DFT results

With HSE06, we obtain for AlPS2Te2 (space group C2) (-1.5% biaxial strain in the (001) plane) a theoretical bandgap of 1.0 eV. With HSE06+D3(BJ), we obtain for Al6P2NAs3 (space group P31m) (in the unit cell of Ga6P2NAs3) a theoretical bandgap of 1.4 eV. Calculations on Ta7WCN5 (space group Amm2) with HSE03 yield a theoretical bandgap of 0.0 eV. Calculations on PdNi3 (space group Fm-3m) (at p = 4 GPa) with LDA yield a theoretical bandgap of 0.0 eV.